Computed values

| Compound | Space group | Functional | Energy by which the lowest direct gap exceeds the band gap with the DD-r2SCANH functional [eV] |
|---|---|---|---|
| triclinic BaBeSi2Te6 | P1, no. 1 | DD-r2SCANH with spin-orbit coupling | 0.32 |
| tetragonal AuFSr | P4/nmm, no. 129 | DD-r2SCANH with spin-orbit coupling | 0.03 |
| monoclinic La2MgO6Ti | P2_1/c, no. 14 | DD-r2SCANH with spin-orbit coupling | 0.00 |
| I-Cu2S4W | I-42m, no. 121 | DD-r2SCANH with spin-orbit coupling | 0.33 |
| rhombohedral KIO3 | R3m | DD-r2SCANH with spin-orbit coupling | 0.00 |
| orthorhombic LiN3Si2 | Cmc2_1, no. 36 | DD-r2SCANH | 0.50 |
| monoclinic Cl6Rb3Y | P2_1/c, no. 14 | DD-r2SCANH with spin-orbit coupling | 0.09 |
| tetragonal BNaO4Si | I-4, no. 82 | DD-r2SCANH | 0.05 |
| tetragonal C4CuRb3 | I-4m2, no. 119 | DD-r2SCANH with spin-orbit coupling | 0.26 |
| FLi | - | DD-r2SCANH | 0.00 |
| Tl6SCl4 | P4/mnc | DD-r2SCANH with spin-orbit coupling | 0.00 |
| tetragonal CdHfSe4Tl2 | I-42m, no. 121 | DD-r2SCANH with spin-orbit coupling | 0.19 |
| rhombohedral AuCl2Li | R-3m, no. 166 | DD-r2SCANH with spin-orbit coupling | 0.57 |
| orthorhombic CuLi2N | Pbcm, no. 57 | DD-r2SCANH with spin-orbit coupling | 0.12 |
| tetragonal Cl3Li5Na2O2 | I4/mmm, no. 139 | DD-r2SCANH | 0.35 |
| monoclinic B2Be2O5 | P2_1, no. 4 | DD-r2SCANH | 0.36 |
| BeV2SiO8 | P-4 | DD-r2SCANH | 0.00 |
| Ba2Be2HfO6 | R-3m | DD-r2SCANH with spin-orbit coupling | 0.00 |
| monoclinic O4Sb2Sr | C2, no. 5 | DD-r2SCANH with spin-orbit coupling | 0.00 |
| Rb3Lu3Te2S4 | P-3m1 | DD-r2SCANH with spin-orbit coupling | 0.73 |
| orthorhombic BaCuFS | Cmcm, no. 63 | DD-r2SCANH with spin-orbit coupling | 0.00 |
| orthorhombic BiISe | Pnma, no. 62 | DD-r2SCANH with spin-orbit coupling | 0.05 |
| P2TeO7 | Cc | DD-r2SCANH with spin-orbit coupling | 0.06 |
| tetragonal ILuO | P4/nmm, no. 129 | DD-r2SCANH with spin-orbit coupling | 0.31 |
| Y2(OH)3F3 | P-6 | DD-r2SCANH with spin-orbit coupling | 0.00 |
| tetragonal Na2O12P4Pb | P4/nbm, no. 125 | DD-r2SCANH with spin-orbit coupling | 0.00 |
| monoclinic B4C2Lu2O12 | C2, no. 5 | DD-r2SCANH with spin-orbit coupling | 0.09 |
| monoclinic Li2Se4SiZn | Pc, no. 7 | DD-r2SCANH with spin-orbit coupling | 0.12 |
| monoclinic CsHNiSe2 | P2_1/m, no. 11 | DD-r2SCANH with spin-orbit coupling | 0.00 |
| cubic MgN2O6 | Pa-3, no. 205 | DD-r2SCANH | 0.00 |
| monoclinic AlBeLi2NaS4 | P2_1, no. 4 | DD-r2SCANH | 0.20 |
| Na2Cu2ZrS4 | C2/m | DD-r2SCANH with spin-orbit coupling | 0.00 |